First-principles data

Within r2SCAN, ZnPtF6 [R-3] is found to have a crystallographic density Dx of 6.32 g/cm3, a formation energy ΔEcp relative to the most competing phases of -85 meV atom⁻¹ and an energy of cohesion of 3.51 eV atom⁻¹. Measurements on it find a density of 6.31 g/cm³ (LiSbF6 type, powder). LiMg2F5 [P21/m] was studied in r2SCAN, where its crystallographic density Dx equals 2.80 g/cm3, its formation energy ΔEcp relative to the most competing phases equals 39 meV atom⁻¹ and its energy of cohesion equals 4.80 eV atom⁻¹. CsCl3 [No. 62] was studied in r2SCAN+rVV10, where its crystallographic density Dx equals 3.04 g/cm3, its formation energy ΔEcp relative to the most competing phases equals -21 meV atom⁻¹ and its energy of cohesion equals 2.51 eV atom⁻¹. AcPt2Ge [Cmcm] was studied in LDA, where its crystallographic density Dx equals 13.76 g/cm3 and its DOS at the Fermi level equals 0.55 per eV per atom.